Calculations on a free-standing ZrO2 slab (parent phase: monoclinic P21/c, orientation: (-101), cation layers: 8) (2×1 surface cell, no adsorbates) with one-shot HSE06 on r2SCAN+rVV10 orbitals and geometries (remark: not checked against measurements; the k-mesh can miss a band edge) yield an ionisation energy I (mean of top and bottom faces) of 7.47 eV, an EA (average of both surfaces) of 1.93 eV and a calculated E_gap (counting any surface states) of 5.54 eV.
Calculations on a free-standing Hf0.5Zr0.5O2 slab (parent phase: monoclinic P21/c, orientation: (010), cation layers: 6) (ordered in alternate Hf and Zr planes, both in-plane lattice constants strained by +1.5%, zero adsorbate coverage) with one-shot HSE06 on r2SCAN+rVV10 orbitals and geometries (remark: not checked against measurements; the k-mesh can miss a band edge) yield an ionisation energy I (mean of top and bottom faces) of 8.86 eV, an EA (average of both surfaces) of 3.62 eV and a calculated E_gap (counting any surface states) of 5.25 eV.
With one-shot HSE06 on r2SCAN+rVV10 orbitals and geometries, we obtain for a t-HfO2 (110) slab in vacuum (P42/nmc, 8 cation layers) (indices for (a, b, c) = (3.6, 3.6, 5.2) Å, 2 H2O(ads) per 26 Å² on each side) (remark: this method missed its lab check; it may have no barrier to the lower form; sensitive to the arrangement of H; only metastable; the k-mesh can miss a band edge) an ionization energy (IE) from the bulk VBM to the mean vacuum level of the two faces of 6.67 eV.